* MoSeTe, sheet: PBEsol unit-cell edge length a 3.312 Å, lattice constant b 6.067 Å, nearest-neighbor distance averaged over all atoms 2.591 Å, distance between the outermost atomic planes 3.918 Å, shortest bond length from Mo to its first coordination sphere 2.494 Å, maximum distance from Mo to its first-shell neighbors 2.811 Å
* MgNi4S6 in R-3, uniaxial [0001] strain of -0.5%: r²SCAN unit-cell edge length a 5.881 Å, c-axis length 16.11 Å, density ρ 4.661 g cm⁻³, nearest-neighbor distance averaged over all atoms 2.315 Å, shortest bond length from S to its first coordination sphere 2.293 Å, maximum distance from S to its first-shell neighbors 2.476 Å